Computed values

With r²SCAN-L, we obtain for a neutral missing copper atom (VCu) in Ca₂MgCu₂ (P-3m1, trigonal) (30-atom cell) a density of states within about 0.4 eV of the Fermi energy of 0.664 states/eV per atom.